NiP3Si3 (001) surface [P2_1, No. 4], top layer P, then SiP
functional: r2SCAN meta-GGA
surface energy σ: 1.00 J/m²

ferroelectric potassium dihydrogen phosphate (010) surface, top layer H, then O and O
functional: r2SCAN meta-GGA
surface energy σ: 0.34 J/m²

C6H8ClCuN2 [C2/c], (100) surface, ending in H2Cl over 2 C
functional: r2SCAN+rVV10
surface energy σ: 0.22 J/m²

CrFO4Y (100) surface [C2/m, No. 12], top layer O, then F and Cr
functional: r2SCAN meta-GGA
surface energy σ: 0.55 J/m²

LaBiO4 [C2/c], (11-1) surface, ending in O over Bi
functional: r2SCAN meta-GGA
surface energy σ: 1.14 J/m²

lithium cuprate (Li2CuO2) [C2/m, No. 12], (20-1) facet, top layer Li, then O
functional: r2SCAN meta-GGA
surface energy σ: 0.59 J/m²

BaCuO7Te2 (010) surface [Ama2, No. 40], top layer half a plane of O, then O
functional: r2SCAN meta-GGA
surface energy σ: 0.65 J/m²

CaY2Se2S2 [P2/m], (10-1) surface, ending in half a plane of YS2 over Se
functional: r2SCAN+rVV10
surface energy σ: 0.66 J/m²

Ge2N2O (100) surface [Cmc2_1, No. 36], top layer half a plane of O, then Ge
functional: r2SCAN meta-GGA
surface energy σ: 1.99 J/m²

O9Sr3W2 (10-2) surface [C2/c, No. 15], top layer O, then O
functional: r2SCAN meta-GGA
surface energy σ: 0.63 J/m²

scandium(III) telluride (Sc2Te3) [P2_1/m, No. 11], (10-2) facet, top layer Te, then ScTe
functional: r2SCAN+rVV10
surface energy σ: 0.53 J/m²

yttrium monosilicide (YSi) [P2_1/m, No. 11], (100) facet, top layer half a plane of Si, then Y, YSi, Y, Si, Si, Y, half a plane of Si and Y2Si
functional: r2SCAN meta-GGA
surface energy σ: 1.30 J/m²